With DFT-r2SCAN, we obtain for a Si-on-As substitution (site 2 of 6) in In₇PAs₆ (P1, no. 1) (site fraction 1/12) an a of 4.262 Å, a unit-cell parameter b of 7.447 Å, a lattice parameter c of 12.97 Å, a ⟨d_NN⟩ (dopant site, 4-fold coordination) of 2.580 Å and a volumetric strain based on volume per atom of -0.211 %. With DFT-PBEsol, we obtain for an Ir-on-Fe substitution (site 1 of 2) in orthorhombic iron disilicide (site fraction 1/8) an a of 9.878 Å, a unit-cell parameter b of 7.766 Å, a lattice parameter c of 7.822 Å, a ⟨d_NN⟩ (dopant site, 8-fold coordination) of 2.439 Å and a volumetric strain based on volume per atom of 2.728 %. Calculations on a Cr-on-Mn substitution in WMn₂ (Fd-3m, no. 227) (site fraction 1/16) with DFT-r2SCAN yield an a of 6.638 Å, a ⟨d_NN⟩ (dopant site, 6-fold coordination) of 2.344 Å and a volumetric strain based on volume per atom of 0.392 %. With DFT-r2SCAN, we obtain for a W-on-Sn substitution (10-fold site) in Ni₂AuSn₄ (R-3m, no. 166) (site fraction 1/16) an a of 4.238 Å, a lattice parameter c of 26.28 Å, a ⟨d_NN⟩ (dopant site, 10-fold coordination) of 2.809 Å and a volumetric strain based on volume per atom of -1.146 %. Calculations on a Cu-on-Zn substitution in CdZn₂S₂Te (Imm2, no. 44) (Cu doping level: 25%) with DFT-r2SCAN yield an a of 3.870 Å, a unit-cell parameter b of 12.37 Å, a lattice parameter c of 5.861 Å, a ⟨d_NN⟩ (dopant site, 4-fold coordination) of 2.370 Å and a volumetric strain based on volume per atom of -2.778 %. Calculations on a Ta-on-Y substitution in yttrium orthovanadate (I4₁/amd, no. 141) (site fraction 1/6) with DFT-PBEsol yield an a of 7.011 Å, a lattice parameter c of 6.219 Å, a ⟨d_NN⟩ (dopant site, 8-fold coordination) of 2.152 Å and a volumetric strain based on volume per atom of -3.036 %. Calculations on CaLa₅S₈ (I-4, no. 82) with DFT-r2SCAN yield an a of 8.727 Å and a lattice parameter c of 8.753 Å. With DFT-PBEsol, we obtain for CsCl₂ (C2/m, no. 12) an a of 20.91 Å, a unit-cell parameter b of 4.707 Å, a lattice parameter c of 4.707 Å, a density of 2.997 g/cc, a ⟨d_NN⟩ of 2.754 Å and a conventional unit-cell parameter β of 102.8 °. Calculations on MoNi14Ga (P4/mmm) with DFT-r2SCAN yield an a of 4.988 Å and a lattice parameter c of 7.025 Å. Calculations on BaPdZnSb₂ (Cmme, no. 67) with DFT-r2SCAN yield an a of 6.790 Å, a unit-cell parameter b of 6.802 Å and a lattice parameter c of 10.96 Å. Calculations on a Sb-on-P substitution (site 1 of 2) in Al₃PAs₂ (Pm, no. 6) (site fraction 1/8) with DFT-r2SCAN yield an a of 6.904 Å, a unit-cell parameter b of 3.987 Å, a lattice parameter c of 9.767 Å, a ⟨d_NN⟩ (dopant site, 4-fold coordination) of 2.601 Å and a volumetric strain based on volume per atom of 1.532 %. With DFT-r2SCAN, we obtain for ZrTi2Ni9 (C2/m) an a of 8.874 Å, a unit-cell parameter b of 5.125 Å and a lattice parameter c of 6.930 Å.